Computed values

WC predicts that MgZrRhAl (space group F-43m) has an average electron effective mass of 0.79 m0. LDA gives IrRh (space group Pmmn) (remark: doubtful) an average band velocity magnitude at E_F of 4.732 10⁵ m/s. PBEsol predicts that TiNbMoSi5 (space group P4/mmm) (using the TiNbMoAl5 cell parameters) has a density of states N(E) averaged over approximately E_F ± 0.2 eV of 0.996 states/eV per atom. PBEsol predicts that Y2B2O4SeS (space group Cm) has an orientationally averaged electronic relative permittivity ε_r,∞ of 4.149 and a long-wavelength refractive index n_∞ averaged over polarisation directions of 2.037. PBEsol predicts that Heusler NbRu2Al (+1.5% axial strain along [111] at fixed cross-section) has a density of states N(E) averaged over approximately E_F ± 0.2 eV of 0.077 states/eV per atom, a strain energy of 3.916 meV per atom and a σ_uniaxial (tensile > 0) of 5.764 GPa. PBEsol gives In2AlP2As (space group P-3m1) a density of states N(E) averaged over approximately E_F ± 0.2 eV of 0.436 states/eV per atom, a G_Hill of 36.70 GPa, an E_VRH of 96.44 GPa, an elastic constant C11 of 134.6 GPa, an elastic constant C12 of 58.09 GPa and an elastic constant C13 of 66.98 GPa. HSE06 gives BaBiAsO6 (space group P312) (remark: doubtful: it includes the strain energy of another functional's geometry) a formation energy from the elements of -1.5 eV atom⁻¹. PBEsol+SOC gives RbErTe2 (space group R-3m) (on the lattice of KErTe2) a magnetic moment per atom of 0.7 μ_B/atom.